DFT results

compound; symmetry; system; functional; ¹⁴N A-tensor eigenvalue of smallest magnitude [MHz]; ¹⁴N principal hyperfine coupling constant (middle by magnitude) [MHz]; largest-magnitude principal value of the ¹⁴N hyperfine tensor [MHz]; part of the ¹⁴N hyperfine constant a_iso due to core-electron spin polarization [MHz]
GaN (gallium(III) nitride); -; silicon–iron defect pair (SiGa–FeGa), charge +1, spin 5/2, about C1 symmetry, nucleus: N with 3 Ga at 1.94 to 1.96 Å and 1 Fe at 1.96 Å, 1.96 Å from the atom with the most spin; HSE06; 4.17; 4.18; 7.20; -1.62
wurtzite AlN; P63mc; Y on Al's site next to a vacancy of N, charge -2, spin 1/2, about Cs symmetry, nucleus: N with 4 Al at 1.86 to 1.99 Å, 3.53 Å from the atom with the most spin, mean of 2 alike; HSE06; 30.6; 30.8; 38.2; -1.90
h-boron nitride; -; vacancy–oxygen defect pair (VB–ON), at the measured lattice, charge -1, spin 1/2, about C2v symmetry, nucleus: N with 3 B at 1.44 to 1.49 Å, 2.47 Å from the atom with the most spin, mean of 2 alike; HSE06; 6.98; 6.99; 10.9; -1.05